Simulation summary

According to PBEsol on HSE06 geometries, Hf on Al's site next to N on O's site in α-Al2O3 (R-3c) (charge +1, spin 1/2, about C1 symmetry, nucleus: Al with 5 O at 1.86 to 2.00 Å and 1 N at 1.91 Å, 1.91 Å from the atom with the most spin) has a quadrupole coupling eQVzz/h of ²⁷Al of -5.26 MHz and a net spin on the atom (in its Voronoi cell) of 0.001 electrons.

At the PBEsol on HSE06 geometries level, a complex of Zr at the Al position and Ge at the Al position (Zr_Al–Ge_Al) in wurtzite aluminum nitride (P6_3mc, no. 186) (charge -1, spin 1/2, about Cs symmetry, nucleus: Al with 4 N at 1.87 to 1.90 Å, 3.01 Å from the atom with the most spin, mean of 2 alike) shows a quadrupole coupling eQVzz/h of ²⁷Al of -2.74 MHz and a net spin on the atom (in its Voronoi cell) of 0.029 electrons.